Task: estimate the DFT (r2SCAN) result for KInSe2 in I-42d.
Answer: formation energy -1.08 eV per atom

Q: What does DFT (PBE) give for LiBaAuBiP in P4/nmm?
A: The density is 7.71 g/cm³, the energy above competing phases is 15 meV/atom, the cohesive energy is 3.22 eV/atom and the states at Fermi level is 0.19 per eV per atom.

Q: What does r2SCAN+rVV10 give for orthorhombic SrGeSeS in Cmc2_1?
A: The volume is 24.6 Å³ per atom.

Q: What does DFT (r2SCAN) give for Nb2BeBP in Pmm2?
A: The formation energy is -0.72 eV per atom.

Q: What does DFT (r2SCAN) give for Mg4Pt3 in P4/mmm?
A: The magnetic moment is 0.00 μB per atom.

Q: What does hybrid DFT (HSE06) give for Li3Sc(BO3)2 in P1?
A: The calculated least direct gap is 6.80 eV and the density is 2.70 g/cm³.

Task: estimate the hybrid DFT (HSE06) result for CaCd2As2 in P-3m1.
Answer: calculated band gap 0.95 eV

Q: What does DFT (r2SCAN) give for γ-tin(II) fluoride in P4_12_12?
A: The formation energy is -2.40 eV per atom.
In the lab, SnF2 (C2/c) shows a formation enthalpy of -648.5 kJ/mol (298.15 K).